r2SCAN meta-GGA predicts that Au on Al's site in GaAl7N8 (Cm) (an ordered alloy, on the 2a site with 4 N neighbours at a mean 1.90 Å) has a nearest-neighbour distance dNN of Au (neighbour: N), charge -1 of 2.17 Å, an Au dopant offset from the lattice site at q = -1 of 0.05 Å, a nearest-neighbour distance dNN of Au (neighbour: N), charge -2 of 2.21 Å and an Au dopant offset from the lattice site at q = -2 of 0.24 Å.